First-principles data

Within r²SCAN+rVV10, an inhibitor layer of butyl(dimethylamino)dimethylsilane (bound by SiMe2(nBu)(NMe2) → SiC8H20N* + ½ H2) on Ru(0001) (clean surface) (1.57 nm² periodic slab, molecular surface concentration 0.6 nm⁻²) is found to have a mean length of the C-Ru bonds to the surface of 2.31 Å, a mean length of the N-Ru bonds to the surface of 2.30 Å, a mean Bader charge of a molecule's largest adsorbed fragment of -0.32 e and a change in the cell's dipole moment from the uninhibited surface (positive if its positive end points outward) of 0.95 e Å.